Simulation summary

Compound	Symmetry	Case	Method	Remark	Result
4H-SiC	P63mc	F on C's site next to a vacancy of C, on the quasi-cubic site of C and the quasi-cubic site of C, net spin 1 μB at charge +2 and 0 μB at charge +1, in a metastable form at charge +1	HSE06 + one-dimensional multiphonon theory	from an extrapolated curve; other routes probably dominate; such values missed their lab check badly, and real capture can be far faster	direct multiphonon capture cross-section at 300 K (electron capture at charge +2) 4.6e-20 cm²; direct multiphonon capture cross-section at 150 K (electron capture at charge +2) 2.9e-20 cm²; direct multiphonon capture cross-section at 450 K (electron capture at charge +2) 1.3e-19 cm²; direct multiphonon capture coefficient at 300 K (electron capture at charge +2) 9.1e-13 cm³/s; activation energy of the capture cross-section near 300 K (electron capture at charge +2) 0.05 eV
baddeleyite-type HfO2	-	pair made of an O vacancy and a Si atom occupying a Hf lattice site, on the O site with 3 Hf neighbours at a mean 2.08 Å, net spin 0 μB at charge 0 and 1 μB at charge -1	HISS + one-dimensional multiphonon theory with HSE06 coupling	one vibration describes it poorly; the carrier changes its orbital on the way; from an extrapolated curve; near or past the s-wave limit, so it only shows fast capture; such values missed their lab check badly, and real capture can be far faster	direct multiphonon capture cross-section at 300 K (electron capture at charge 0) 1.5e-14 cm²